At the r2SCAN+rVV10 with HSE06 band edges level, P4/nmm LaCuOS(102) on Pm-3m TlBr(110), fit 2 shows a valence offset (film less substrate) of 1.29 eV and a conduction offset (film less substrate) of 2.30 eV.

According to r2SCAN+rVV10, BaTe2 (100) on ZnCO3 (10-14) has a work of separation of 0.511 J/m², a shortest distance across of 2.66 Å and an interface dipole of -0.108 eV.

At the r²SCAN level, BaNi deposited on amorphous Al2O3 (remark: a learned potential made the glass; this method failed a lab check: effective work function on HfO₂) shows an effective work function of 3.31 eV.

According to r2SCAN+rVV10 with HSE06 band edges, the GaP (100)/PdSe (001) heterojunction has a valence offset (film less substrate) of 0.0821 eV and a conduction offset (film less substrate) of 1.39 eV.

At the r2SCAN+rVV10 level, Fm-3m BaSe(100) on Fd-3m Si(111), fit 3 shows a shortest distance across of 2.45 Å.

At the r2SCAN+rVV10 with HSE06 band edges level, P4/nmm Ta2Se(001) on I-42d CuGaTe2(110) (remark: this method failed a lab check: a barrier's change between two metals on one substrate) shows an electron barrier of 0.165 eV and a hole barrier of 1.03 eV.

According to r2SCAN+rVV10 with HSE06 band edges, the AgBr (110)/CuGaS2 (101) heterojunction has a valence offset (film less substrate) of -0.240 eV and a conduction offset (film less substrate) of -0.480 eV.

According to r2SCAN+rVV10, I-42m Ag2ZnSnS4(001) on F-43m SiGe(110) has a work of separation of 0.575 J/m², a shortest distance across of 2.49 Å and an interface dipole of 0.168 eV.

At the r2SCAN+rVV10 level, rhombohedral MoS2 (0001) on BiOCl (001) shows a work of separation of 0.260 J/m², a shortest distance across of 3.42 Å and an interface dipole of 0.0658 eV.

At the r2SCAN+rVV10 level, BiAlO3 (11-20) on CsHgF3 (110) shows a work of separation of 1.26 J/m², a shortest distance across of 1.75 Å and an interface dipole of 0.644 eV.

At the HSE06 with spin–orbit coupling level, Al0.4375Ga0.5625As/Al0.75Ga0.25As0.875P0.125 on GaAs(110) shows an electron barrier from the first layer into the second of -0.178 eV, a hole barrier from the first layer into the second of 0.232 eV, a calculated first layer's gap of 1.92 eV and a calculated second layer's gap of 1.98 eV.

At the r²SCAN level, a (40-1)-oriented surface of monoclinic TiW4 (space group #12) shows a work function of 4.83 eV.

According to r²SCAN, monoclinic Hf2NiGa3 (space group #8) has a net magnetic moment of 0.00 μB/atom.

At the r2SCAN+rVV10 with HSE06 band edges level, the As2O5 (101)/BaAl2Te4 (100) heterojunction shows a valence offset (film less substrate) of -1.89 eV and a conduction offset (film less substrate) of -0.116 eV.

At the r2SCAN+rVV10 level, P63/mmc InSe(0001) on F-43m GaAs(111)B shows a work of separation of 0.342 J/m², a shortest distance across of 2.53 Å and an interface dipole of -0.561 eV.

According to r2SCAN+rVV10, BeO (0001)B on hexagonal MoS2 (0001), fit 2 has a work of separation of 0.585 J/m², a shortest distance across of 2.25 Å and an interface dipole of 0.407 eV.

According to r2SCAN+rVV10, NiAl (110) on SnSe (100) [Pnma] has a shortest distance across of 2.55 Å and an interface dipole of 0.641 eV.

At the r2SCAN+rVV10 level, TaC (100) on ScTaO4 (010) shows a shortest distance across of 2.18 Å and an interface dipole of 0.467 eV.

At the r2SCAN+rVV10 level, LaYO3 (110) on InGaO3 (0001) shows a work of separation of 3.02 J/m², a shortest distance across of 1.82 Å and an interface dipole of -2.16 eV.

According to r2SCAN+rVV10, rhombohedral Ti3N2 (space group #167) has a work of adhesion to sapphire(0001) by r2SCAN+rVV10 of 1.98 J/m², an energy of the interface with sapphire(0001) by r2SCAN+rVV10 of 3.14 J/m² and a wetting ratio with sapphire(0001) by r2SCAN+rVV10 of 0.33.

According to r2SCAN+rVV10, Pn-3m Ag2O(110) on Pnma Sb2Se3(100) has a work of separation of 0.781 J/m², a shortest distance across of 2.00 Å and an interface dipole of -0.546 eV.

According to r2SCAN+rVV10 with HSE06 band edges, the BaO2H2 (001)/ZnO (10-10) heterojunction has a valence offset (film less substrate) of -1.13 eV and a conduction offset (film less substrate) of 2.82 eV.

According to r2SCAN+rVV10, Ru(0001) on MgF2(110) (rutile structure) has a spacing of 2.16 Å.

According to r2SCAN+rVV10 with HSE06 band edges, Cmc21 ZrGeTe4(010) on P-3m1 SrZn2P2(0001) has a valence offset (film less substrate) of -0.150 eV and a conduction offset (film less substrate) of -0.958 eV.

According to r2SCAN+rVV10 with HSE06 band edges, MgCl2 on GeH (remark: this method failed a lab check: barrier for holes) has a hole barrier from the lower sheet into the upper of 4.09 eV.

At the r2SCAN+rVV10 level, NiSi2 (110) on CoSi2 (110), fit 3 shows a work of separation of 3.93 J/m², a shortest distance across of 2.23 Å and a contact potential of -0.363 eV.

According to r2SCAN+rVV10, InSb (110) on YVO4 (100) has a work of separation of 0.549 J/m², a shortest distance across of 2.35 Å and an interface dipole of 0.0279 eV.

According to r2SCAN+rVV10, Pt (110) on CoGa (111), fit 3 has a work of separation of 4.52 J/m², a shortest distance across of 2.38 Å and a contact potential of 0.888 eV.

According to r2SCAN+rVV10, Ba2TiSi2O8 (110) on AlN (10-10) has a work of separation of 1.93 J/m², a shortest distance across of 1.83 Å and an interface dipole of 0.321 eV.

According to HSE06 with spin-orbit coupling where it matters, at 300 K, Cd4Te2SeS (space group I-4) (carriers: holes) has a density-of-states mass of the holes in HSE06 of 0.58 mₑ.

According to r2SCAN+rVV10, F-43m TiPtGe(100) on F-43m ZnTe(100), fit 2 has a work of separation of 1.99 J/m², a shortest distance across of 2.60 Å and an interface dipole of 0.364 eV.

At the r2SCAN+rVV10 level, Hf (0001) on InP (111)B shows a shortest distance across of 2.57 Å and an interface dipole of -0.578 eV.